Computed values

When a surface Hf atom (bonded to 7 O; 1.8 Å below the adsorbate-free surface's top heavy atom) beside intact adsorbed TaF5 on hydroxylated (1̄11) surface of monoclinic HfO₂ with 2.3 terminal and 2.3 bridging OH groups per nm² (coverage = 0.76/nm2) is calculated with HSE06 ΔSCF on r2SCAN+rVV10 geometries (remark: its lab check passed, but had no case like this; partly dissociated, with a bond stretched by over 18%; a bond of the surface opens; less sure for a transition metal in a compound), the ΔBE(Hf 4f7/2) vs. the substrate peak is 0.01 eV.